DFT results

F5HfK in Immm by r²SCAN → Hf–F nearest-neighbor distance 1.96 Å, K–F nearest-neighbor distance 2.58 Å